Computed values

According to HSE, As4AuCu3La2 in C222 has a density of states within about 0.4 eV of the Fermi level of 0.141 states/eV per atom.
At the r²SCAN level, Ba2Sn4TlZn3 in P-4m2 shows a volume of 27.3 Å³/atom.